Simulation summary

| Compound | Space group | System | Theory | Remark | Energy of substitution [eV] |
|---|---|---|---|---|---|
| ordered GaTe0.5Se0.5 | P-6m2 | Cl-on-Te substitution, 1 in 8 | r²SCAN+D3(BJ) | - | 0.1 |
| SrCaZn2Sn2 | P3m1 | Ba-on-Sr substitution, 1 in 4 | HSE06 hybrid DFT | doubtful: it relaxed to a cell whose proportions differ from the given one's by over 8% | -0.1 |
| Ag4TeO4S | P2_13 | Pb-on-Ag substitution (3-fold site), 1 in 16 | r2SCAN meta-GGA | - | -0.1 |
| MgHg2Zn2Se5 | I-4m2 | Ca substituting for Mg, 1 in 5 | r²SCAN+D3(BJ)-ATM+SOC | doubtful: it includes the strain energy of another functional's geometry | -0.9 |
| thortveitite (Sc2Si2O7) | C2/m | Na-on-Sc substitution, 1 in 6 | HSE06 hybrid DFT | doubtful: it includes the strain energy of another functional's geometry | 10.5 |
| Cu2ZnSnS4 | I-4 | Bi substituting for Zn, 1 in 4 | r²SCAN+rVV10+SOC | doubtful: it includes the strain energy of another functional's geometry | 3.3 |
| WC-type RuB | - | Bi-on-Ru substitution, 1 in 18 | GGA-PBEsol | - | 6.6 |
| orthorhombic perovskite PbZrO3 | Pbam | S-on-O substitution (site 5 of 5), 1 in 24 | optB86b-vdW | doubtful: it includes the strain energy of another functional's geometry | 3.2 |